DFT results

CuRuScMg [No. 216] | MACE-MPA-0 (machine-learned potential) | E_f -0.2 eV atom⁻¹
ScZr₅C₃ [No. 8] | r²SCAN | mean separation ⟨d⟩ between scandium and its 3 closest neighbors 2.311 Å | mean separation ⟨d⟩ between zirconium and its 3 closest neighbors 2.292 Å